Simulation summary

PBE+D3(BJ) run on V3S4Se2 (P-3m1), +1.5% [11-20] uniaxial strain finished: average DOS within approximately ±0.2 eV of the Fermi level = 0.637 states/eV per atom, degree of spin polarisation around EF = 1.43 %, largest single-site spin moment (m_max) = 0.480 Bohr magnetons, strain energy = 1.363 meV atom⁻¹, uniaxial stress σ (positive in tension) = 2.064 GPa